Computed values

Formula	Space group	System	Theory	Calculated minimum direct band gap [eV]
beta-Ge3N4	P63/m	(0001) surface, 4.6 Å film	HSE06@PBE	1.615